DFT results

r2SCAN run on monocalcium silicate (CaSiO3) in C2/m finished: bulk modulus B = 87 GPa; vs lab value: CaSiO3 (perovskite, Pm-3m): bulk modulus 246 GPa (298 K, extrapolated to zero pressure (unquenchable phase), K0' fixed at 4, XRD compression)
r2SCAN+rVV10 run on Sr2PdAuSb2 in P-6m2 finished: bulk modulus B = 60 GPa
r2SCAN run on Ge5TeSe4 in C2/m finished: bulk modulus B = 52 GPa
r2SCAN run on Zr2Rh3Pt3 in Pmmm finished: bulk modulus B = 238 GPa
r2SCAN run on Y6RhZn5 in Cmmm finished: bulk modulus B = 72 GPa
r2SCAN run on V5MoFe4 in P4/mmm finished: bulk modulus B = 136 GPa
r2SCAN run on praseodymium tetraboride (PrB4) in P4/mbm finished: bulk modulus B = 178 GPa
r2SCAN run on Sr11In3Al4 in Fm-3m finished: bulk modulus B = 26 GPa
r2SCAN run on Mg2WPd9 in P4/mmm finished: bulk modulus B = 163 GPa
r2SCAN run on Ca2Rh5B4 in Fmmm finished: bulk modulus B = 171 GPa
r2SCAN run on HfTi4Bi in C2/m finished: bulk modulus B = 103 GPa
r2SCAN run on Zr2NiPdAu2In2 in P-4m2 finished: bulk modulus B = 145 GPa
r2SCAN+rVV10 run on RbHoSe2 in R-3m finished: bulk modulus B = 43 GPa
r2SCAN+rVV10 run on C22H34N2Ni2O20 in P-1 finished: bulk modulus B = 31 GPa
r2SCAN run on Sc4Ru2PdIn in R-3m finished: bulk modulus B = 125 GPa
r2SCAN run on Cu6GeMoS8 in F-43m finished: bulk modulus B = 86 GPa
r2SCAN+U run on Ag2NiMnO4 in P2/m finished: bulk modulus B = 153 GPa
r2SCAN+rVV10 run on C22H18CuEr2N2O18 in P-1 finished: bulk modulus B = 22 GPa
r2SCAN run on ZrFeP in Pnma finished: bulk modulus B = 158 GPa
r2SCAN run on Ag9InAl2 in P4/mmm finished: bulk modulus B = 103 GPa
r2SCAN run on ScMgRhZn in F-43m finished: bulk modulus B = 103 GPa
r2SCAN run on HfRhPdCu in Pmmm finished: bulk modulus B = 196 GPa
r2SCAN run on Sc4RuPt2 in R-3m finished: bulk modulus B = 122 GPa
r2SCAN run on Sc6GeP2Se3 in C2/m finished: bulk modulus B = 90 GPa